Calculations on AlI3 (P21/c, monoclinic) with RPBE//rev-vdW-DF2 (remark: not checked against measurements) yield a free energy of formation at 200 °C from solid aluminum and I2 gas at 1 bar, with harmonic phonons of -0.407 eV atom⁻¹, a free energy of formation at 300 °C from solid aluminum and I2 gas at 1 bar, with harmonic phonons of -0.353 eV atom⁻¹ and a free energy of formation at 400 °C from solid aluminum and I2 gas at 1 bar, with harmonic phonons of -0.300 eV atom⁻¹.

Calculations on Sc3P (Pnma, orthorhombic) with rev-vdW-DF2 (remark: not checked against measurements) yield a ΔGf(200 °C) in the harmonic approximation, relative to solid Sc and black P of -0.837 eV atom⁻¹, a ΔGf(300 °C) in the harmonic approximation, relative to solid Sc and black P of -0.834 eV atom⁻¹ and a ΔGf(400 °C) in the harmonic approximation, relative to solid Sc and black P of -0.832 eV atom⁻¹.

With rev-vdW-DF2, we obtain for ZrBr4 (P2/c) (remark: not checked against measurements; has imaginary modes) a free energy of formation at 200 °C from solid zirconium and Br2 gas at 1 bar, with harmonic phonons of -1.348 eV atom⁻¹, a free energy of formation at 300 °C from solid zirconium and Br2 gas at 1 bar, with harmonic phonons of -1.288 eV atom⁻¹ and a free energy of formation at 400 °C from solid zirconium and Br2 gas at 1 bar, with harmonic phonons of -1.229 eV atom⁻¹.

With RPBE//rev-vdW-DF2, we obtain for RuAl6 (Cmcm) (remark: not checked against measurements; has imaginary modes) a ΔfG at T = 200 °C within the harmonic approximation of -0.309 eV atom⁻¹, a ΔfG at T = 300 °C within the harmonic approximation of -0.308 eV atom⁻¹ and a ΔfG at T = 400 °C within the harmonic approximation of -0.306 eV atom⁻¹.

Calculations on Ir3Si (I4/mcm, tetragonal) with optB88-vdW//rev-vdW-DF2 (remark: not checked against measurements) yield a ΔfG at T = 200 °C within the harmonic approximation of -0.316 eV atom⁻¹, a ΔfG at T = 300 °C within the harmonic approximation of -0.317 eV atom⁻¹ and a ΔfG at T = 400 °C within the harmonic approximation of -0.317 eV atom⁻¹.

Calculations on AlB2-type VB2 (P6/mmm) with rev-vdW-DF2 (remark: not checked against measurements) yield a ΔfG at T = 200 °C within the harmonic approximation of -0.735 eV atom⁻¹, a ΔfG at T = 300 °C within the harmonic approximation of -0.731 eV atom⁻¹ and a ΔfG at T = 400 °C within the harmonic approximation of -0.728 eV atom⁻¹.

With rev-vdW-DF2, we obtain for rock-salt ScN (Fm-3m, cubic) (remark: not checked against measurements) a free energy of formation at 200 °C from solid scandium and N2 gas at 1 bar, with harmonic phonons of -1.867 eV atom⁻¹, a free energy of formation at 300 °C from solid scandium and N2 gas at 1 bar, with harmonic phonons of -1.817 eV atom⁻¹ and a free energy of formation at 400 °C from solid scandium and N2 gas at 1 bar, with harmonic phonons of -1.767 eV atom⁻¹.

Calculations on W3O8 (Pbam, orthorhombic) with rev-vdW-DF2 (remark: not checked against measurements) yield a free energy of formation at 200 °C from solid tungsten and O2 gas at 1 bar, with harmonic phonons of -1.908 eV atom⁻¹, a free energy of formation at 300 °C from solid tungsten and O2 gas at 1 bar, with harmonic phonons of -1.842 eV atom⁻¹ and a free energy of formation at 400 °C from solid tungsten and O2 gas at 1 bar, with harmonic phonons of -1.776 eV atom⁻¹.

Calculations on Pd7P3 (R-3, rhombohedral) with optB88-vdW//rev-vdW-DF2 (remark: not checked against measurements; counts from a falsely ferromagnetic state of an element) yield a ΔGf(200 °C) in the harmonic approximation, relative to solid Pd and black P of -0.440 eV atom⁻¹, a ΔGf(300 °C) in the harmonic approximation, relative to solid Pd and black P of -0.444 eV atom⁻¹ and a ΔGf(400 °C) in the harmonic approximation, relative to solid Pd and black P of -0.448 eV atom⁻¹.

Calculations on VP2 (C2/m, monoclinic) with optB88-vdW//rev-vdW-DF2 (remark: not checked against measurements) yield a ΔGf(200 °C) in the harmonic approximation, relative to solid V and black P of -0.564 eV atom⁻¹, a ΔGf(300 °C) in the harmonic approximation, relative to solid V and black P of -0.557 eV atom⁻¹ and a ΔGf(400 °C) in the harmonic approximation, relative to solid V and black P of -0.549 eV atom⁻¹.

Calculations on Pt2Si3 (P63/mmc, hexagonal) with optB88-vdW//rev-vdW-DF2 (remark: not checked against measurements; has imaginary modes) yield a ΔfG at T = 200 °C within the harmonic approximation of -0.449 eV atom⁻¹, a ΔfG at T = 300 °C within the harmonic approximation of -0.453 eV atom⁻¹ and a ΔfG at T = 400 °C within the harmonic approximation of -0.457 eV atom⁻¹.

With optB88-vdW//rev-vdW-DF2, we obtain for sigma-Ta2Al (remark: not checked against measurements) a ΔfG at T = 200 °C within the harmonic approximation of -0.208 eV atom⁻¹, a ΔfG at T = 300 °C within the harmonic approximation of -0.203 eV atom⁻¹ and a ΔfG at T = 400 °C within the harmonic approximation of -0.198 eV atom⁻¹.